Simulation summary

Formula; System; Functional; Remark; Result
gas-phase oxidative addition of H2 to Pt(CH3)2(CO) to form PtH2(CH3)2(CO); -; ωB97X-D3(BJ); "a species has a lower, rearranged form; a species is a high-lying triplet, not what would really form"; Hirshfeld charge of the platinum atom in the product 0.31 e
gas-phase insertion Pt(MeCp)(CH3)3 + SiH2 → Pt(SiH2CH3)(MeCp)(CH3)2; -; ωB97X-D3(BJ); -; "Hirshfeld charge of the platinum atom in the product 0.39 e; Hirshfeld charge of the silicon atom in the product 0.20 e"
gas-phase oxidative addition Pt(acac)2 + HCl → PtH(acac)2Cl; acac: acetylacetonate; ωB97X-D3(BJ); a species has a lower, rearranged form; Hirshfeld charge of the platinum atom in the product 0.58 e